Simulation summary

Ba2C2Cl (C2/c) by vdW-DF-cx => volume per atom 25.1 Å^3/atom
CoNi3Cu4 (R3m, rhombohedral) by DFT-PBEsol => volume per atom 10.8 Å^3/atom
Ta2NbCN2 (P3m1, trigonal), (11-20) facet, 7.4 Å thin film by DFT-PBEsol => surface energy σ 3.20 J/m^2
6H-SiC (P6_3mc, hexagonal), beryllium atom occupying a silicon lattice site (BeSi) (site 3 of 3), 1 of 24 replaced by DFT-r2SCAN => substitutional energy 3.83 eV
TiVRuSi2 (Pmc2_1, orthorhombic) by WC (remark: doubtful: it includes the strain energy of another functional's geometry) => mixing enthalpy with respect to P4/mbm Ti2RuSi2 and P4/mbm V2RuSi2 11.37 meV per atom
RbCa2Cl5 (Immm, orthorhombic) by PET-OMAD-S+D3(BJ) (machine-learned potential) => formation energy per atom -2.48 eV/atom
HfZrCN (P3m1, trigonal), neutral hafnium vacancy (VHf) (next to 3 C and 3 N), 32-atom supercell by DFT-HSE06 => density of states within about 0.4 eV of the Fermi energy 0.236 states/eV per atom
Sc4As3Te (P6_3/mmc, hexagonal), phosphorus atom occupying an arsenic lattice site (PAs) (site 1 of 2), 1 of 18 replaced by r2SCAN+rVV10 => density of states within about 0.4 eV of the Fermi energy 0.298 states/eV per atom
LaIr2Al2 (P4/nmm, tetragonal) by r2SCAN+D3(BJ) => density of states within about 0.2 eV of the Fermi energy 0.443 states/eV per atom
Ti8CN4 (P-4m2), Nb substituting for Ti (site 4 of 4), 1 in 16 by DFT-HSE06 => density of states within about 0.4 eV of the Fermi energy 0.379 states/eV per atom
Hf6TiC5N2 (Cm, monoclinic), neutral nitrogen vacancy (VN) (next to 6 Hf), 42-atom supercell by DFT-HSE06 => density of states within about 0.4 eV of the Fermi energy 0.157 states/eV per atom
CaAu3Zn3, (0001)-oriented slab, ca. 10 Å thick, in the ordered crystal's own setting by HSE03 => E_vac − E_F 3.26 eV
WMoGe4 (Cmmm, orthorhombic), (010) facet, 12.3 Å thin film by DFT-HSE06 => density of states within about 0.2 eV of the Fermi energy 0.350 states/eV per atom
W2TiMoTe8 (Pmm2, orthorhombic), antimony atom occupying a titanium lattice site (SbTi), 1 of 4 replaced by rVV10 => substitutional energy 2.92 eV
Sr2AgBi (Fm-3m), (110) surface, 5.6 Å film by optB86b-vdW => E_vac − E_F 3.14 eV
Ti2TaRu3 (Cmmm, orthorhombic), (010) facet, 19.5 Å thin film by optB88-vdW (remark: doubtful: it includes the strain energy of another functional's geometry) => surface energy σ 2.51 J/m^2